| Crystal | System | Functional | Remark | Initial-state Ga 1s binding energy relative to the average for gallium in the defect-free film [eV] | Initial-state Ga 1s core-level binding energy shift relative to the same atom in the defect-free structure [eV] |
|---|---|---|---|---|---|
| amorphous Ga-Zn-O with Ga:Zn = 2:1 | Ga atom (bonded to 4 O; 1.85 Å from the defect) at an O vacancy (charge +2; the missing O was bonded to 2 Ga and 1 Zn; nearest metals Ga at 1.9 Å, Ga at 2.0 Å, Zn at 2.0 Å, Zn at 3.2 Å and Ga at 3.3 Å) | r²SCAN | not checked against measurements; a learned potential made the glass; includes a lasting rearrangement of the glass; without the cell's charged background, about 0.2 eV higher per unit of positive charge; with the core hole its sign may differ | -0.17 | -0.08 |
| amorphous In-Ga-O with In:Ga = 1:2 | Ga atom (bonded to 4 O; 3.30 Å from the defect) at an O vacancy holding one H (charge +1; as H on metal; the missing O was bonded to 1 In and 2 Ga; nearest metals Ga at 1.9 Å, In at 2.3 Å, Ga at 2.5 Å, Ga at 2.8 Å and Ga at 3.5 Å) | r²SCAN | not checked against measurements; a learned potential made the glass; without the cell's charged background, about 0.2 eV higher per unit of positive charge; with the core hole its sign may differ | -0.21 | 0.05 |